compound, case, method, remark, "Zn 2p3/2 binding energy (referenced to the vacuum level of the adsorbate-free surface, calibrated to one measured line) [eV]"
hydroxylated wz-ZnO(0001) (5.6 μ-OH nm⁻²), "surface Zn atom (bonded to 4 O; 1.4 Å below the adsorbate-free surface's top heavy atom) beside intact adsorbed ZnEt2, surface coverage 0.92 nm⁻²", r²SCAN ΔSCF on r²SCAN+rVV10 geometries, "its lab check passed, but had no case like this; the slab has an unscreened polarization field; the slab's own field lowers the top's lines by roughly 0.2 eV against the substrate's; its calibration, in a metal, may not carry over; at best metastable, as a reacted form is lower; a bond of the surface opens", 1024.54